DFT results

Q: What does r2SCAN+rVV10 give for Rh₇VSe₃₆Cl₂₄ (P1)?
A: The G-modulus is 9 GPa and the elastic modulus (E) is 23 GPa.

Task: estimate the r2SCAN+rVV10 result for fluorite-type platinum dialuminide (Fm3̄m).
Answer: G-modulus 45 GPa and elastic modulus (E) 123 GPa